1. (010)-oriented MgZn2Se2Te surface (space group Cm), slab thickness = 6.2 Å: DFT (r2SCAN) surface energy 0.44 J m⁻²
2. Hf5N4 (hafnium nitride) (space group I4/m), (001) slab, slab thickness = 9.1 Å: PET-OMAD-S (machine-learned potential) surface energy 1.54 J m⁻²